Calculated properties

1. cubic Na2WO4 [Fd-3m, No. 227]: r²SCAN0 ε∞ 2.61
2. double perovskite Ca2AlTaO6: PBEsol ε∞ 4.36
3. wolframite-type MgMoO4, r2SCAN-D4 optimized structure: r2SCAN ε∞ 4.50
4. wurtzite GaN [P63mc], on the r2SCAN structure: r²SCAN with independent particles and G0W0's gap ε∞ 4.81; vs experimental value: electronic permittivity = 5.35 (hexagonal, 298 K)
5. C-type Sc2O3: r²SCAN+D3 ε∞ 4.26; vs experimental value: electronic permittivity = 4 (square of refractive index)
6. orthorhombic Li2GeO3 [Cmc2_1, No. 36], geometry optimized with r2SCAN: r²SCAN with independent particles and r²SCAN's gap ε∞ 2.99
7. kyawthuite (BiSbO4): PBEsol ε∞ 5.63
8. monoclinic Nd2Ti2O7 [P2_1, No. 4]: HSE06+D3 ε∞ 4.70